Calculated properties

compound, symmetry, functional, result
SrMo2O6, No. 1, r²SCAN, volume per atom 13.4 Å3/atom
PtSn3O5, No. 10, r2SCAN+rVV10, net magnetic moment μ 0.00 μB/atom
Y2WMoN6, No. 225, HSE, calculated band gap 0.00 eV
Ni4PdPt, No. 25, r²SCAN, highest magnetic moment on any atom 0.95 Bohr magnetons; spontaneous magnetization 0.65 T; magnitude of the spin polarisation of the Fermi-level density of states 77 %; energy of the lowest non-ferromagnetic order relative to the ferromagnetic state 20 meV per magnetic atom
In2Sn2O5, P-3m1, r2SCAN+rVV10, calculated band gap 0.00 eV
GeVO4, No. 65, r2SCAN+U, calculated minimum direct energy gap 1.38 eV
LaGa2P3, No. 7, r2SCAN+rVV10, net magnetic moment μ 0.00 μB/atom
Cs2AgBi, No. 63, r²SCAN, formation energy per atom -0.43 eV atom⁻¹